Computed values

Q: What does r2SCAN+SOC give for tetragonal Ta₅RhPt₄(1 0 1) (space group P4/mmm) (11.1-Å-thick slab) (remark: doubtful: it includes the strain energy of another functional's geometry)?
A: The surface energy γ is 2.90 J m⁻².

Task: estimate the PBEsol result for the point defect V(Sr)[0] (site 2 of 2) in trigonal Sr₃ScTi₂O₉ (space group P-3m1) (30-atom supercell, referenced to the pure elements).
Answer: defect formation enthalpy ΔHf 9.09 eV

Task: estimate the PET-OMAD-S (machine-learned potential) result for the point defect Al(Ag)[0] in cubic RuPtAgAl (space group F-43m) (32-atom supercell, referenced to the pure elements).
Answer: defect formation enthalpy ΔHf -3.40 eV

Q: What does r2SCAN give for the point defect Mg(Ag)[0] in tetragonal Mg₄La₅Ag (space group P4/mmm) (40-atom supercell, referenced to the pure elements)?
A: The defect formation enthalpy ΔHf is 0.47 eV.

Task: estimate the PBEsol result for tetragonal TiMoSn (space group I4/mmm).
Answer: formation energy from the elements -0.20 eV/atom

Q: What does PBEsol give for Pb substituting for In in CdIn2Se4 (space group I41/amd) (1 in 8)?
A: The average DOS within approximately ±0.4 eV of the Fermi level is 0.110 states/eV per atom.

Q: What does PET-OMAD-S (machine-learned potential) give for cubic Sc₂PdAg(1 1 0) (space group Fm-3m) (4.7-Å-thick slab)?
A: The surface energy γ is 1.14 J m⁻².

Task: estimate the PBEsol result for the point defect Bi(Te) (site 4 of 4) in rhombohedral HgZn₃Te₄ (space group R3m) (substituted fraction x = 1/16) (remark: doubtful: the moment doesn't fit the electron count, so bands are partly filled on this k-mesh).
Answer: calculated highest occupied to lowest unoccupied eigenvalue gap 0.000 eV

Task: estimate the BEEF-vdW result for Fe substituting for Al (next to 6 Al, 2 Cu, 4 Ni and 2 Pt) in PtNi2Cu3Al6 (space group Fmm2) (1 in 12).
Answer: average DOS within approximately ±0.4 eV of the Fermi level 0.356 states/eV per atom, DOS spin polarization near EF -21.54 %, net magnetic moment of the simulation cell (spin only) 3.164 μB and maximum local spin moment 2.755 μB

Q: What does PBEsol give for the point defect In(As)[0] (site 1 of 4) in trigonal In₃GaAs₄ (space group P3m1) (32-atom supercell, referenced to the pure elements) (remark: doubtful)?
A: The defect formation enthalpy ΔHf is 1.72 eV.

Task: estimate the r2SCAN result for the point defect Fe(Mn) in tetragonal W₂MnB₂ (space group P4/mbm) (substituted fraction x = 1/6) (remark: not the ground state).
Answer: cell parameter a 5.793 angstrom, cell length c 3.153 angstrom, mean distance between the dopant and its 4 nearest neighbours 2.344 angstrom and lattice volume change on a per-atom basis -0.438 %

Task: estimate the PBEsol+D3(BJ)-ATM result for tetragonal Np₂Rh₂In(1 0 0) (space group P4/mbm) (11.2-Å-thick slab).
Answer: average DOS within approximately ±0.2 eV of the Fermi level 2.766 states/eV per atom, DOS spin polarization near EF 75.31 % and maximum local spin moment 3.422 μB

Task: estimate the HSE06 result for the point defect Cᵢ[0] in trigonal MgLaPt (space group P31m) (27-atom simulation cell).
Answer: average DOS within approximately ±0.4 eV of the Fermi level 0.547 states/eV per atom

Task: estimate the HSE06 result for the point defect Ni(Zn)[0] in hexagonal BaNi₃Zn₂ (space group P6/mmm) (36-atom simulation cell).
Answer: average DOS within approximately ±0.4 eV of the Fermi level 0.326 states/eV per atom

Task: estimate the PET-OMat-S (machine-learned potential) result for As substituting for Te (site 2 of 2) in Ga8Te2Se5S (space group P1) (1 in 4) (remark: doubtful: it includes the strain energy of another functional's geometry).
Answer: energy of substitution 0.71 eV

Q: What does HSE06 give for the point defect V(Ca)[0] in B2 CaPd (32-atom simulation cell)?
A: The average DOS within approximately ±0.4 eV of the Fermi level is 0.338 states/eV per atom.

Q: What does PET-OMat-S (machine-learned potential) give for a neutral Fe-on-Ni antisite (next to 8 Fe and 4 Ni) in Fe5Ni3 (space group Cmmm) (32-atom cell, Ni-rich)?
A: The defect formation enthalpy ΔHf is 0.40 eV.

Q: What does PBEsol give for monoclinic CsAgTeS₃ (space group P2₁/c)?
A: The bulk modulus is 18 GPa.

Task: estimate the OFR2 result for monoclinic Ti₃MoN₂ (space group C2/m).
Answer: average DOS within approximately ±0.4 eV of the Fermi level 0.587 states/eV per atom

Task: estimate the HSE06 result for orthorhombic BaZnInGa₂(1 0 0) (space group Imm2) (11.3-Å-thick slab) (remark: doubtful: it includes the strain energy of another functional's geometry).
Answer: surface energy γ 0.71 J m⁻²

Q: What does r2SCAN+rVV10 give for the point defect Sn(Mg) (next to 4 In and 8 Mg) in tetragonal Mg₆InAl (space group P4/mmm) (substituted fraction x = 1/24)?
A: The energy of substitution is 0.02 eV.

Q: What does HSE06 give for the point defect Hᵢ[0] in α-GaF₃ (32-atom simulation cell)?
A: The calculated maximum bandgap in the neighbourhood of the Fermi energy is 7.073 eV and the calculated highest occupied to lowest unoccupied eigenvalue gap is 0.000 eV.
As measured, undoped GaF3 (rhombohedral, R-3c) has a band gap of 9.6 eV.

Task: estimate the PET-OMAD-S (machine-learned potential) result for the point defect Pd(Ir) in hexagonal Hf₂IrAl₃ (space group P6₃/mmc) (substituted fraction x = 1/6).
Answer: energy of substitution 0.35 eV

Task: estimate the PBEsol result for θ-CuGa₂(0 0 1) (space group P4/mmm) (17.3-Å-thick slab).
Answer: calculated electronic band gap 0.00 eV